Computed values

Within r2SCAN, a 2D slab of ZrTiSe2Te2 is found to have a work function of 5.1 eV.
the (100) orthorhombic TaPt2Ni surface (Pmmn, orthorhombic) (4.4 Å slab) was studied in PBEsol (remark: doubtful: the cell's symmetry or starting geometry may have kept it from a lower structure), where its surface energy equals 2.4 J/m².